Task: estimate the PBEsol result for NbTi5C2N2 (C2) (-2% biaxial strain in the (001) plane).
Answer: computed bandgap 0.00 eV